First-principles data

With r2SCAN, we obtain for the B_Si–C_N pair in beta-Si3N4 (space group P63/m) (charge 0, on the N site with 3 Si at 1.73 Å) a Bader charge of N (one atom 3.7 Å from the defect's centre) of -2.31 e, a Bader charge of N (one atom 4.9 Å from the defect's centre) of -2.31 e and a Bader charge of N (one atom 5.1 Å from the defect's centre) of -2.31 e.